* intermediate of the gas-phase ligand exchange Co(Me-amd)2 + Al(CH3)3 → Co(Me-amd)(CH3) + Al(Me-amd)(CH3)2, quartet, with both the old and the new bonds; Me-amd: N,N'-dimethylacetamidinate: PBE0-D3(BJ)//ωB97X-D3(BJ) (remark: not checked against measurements) enthalpy minus the summed enthalpies of the isolated reactants, all at 298 K -145.2 kJ mol⁻¹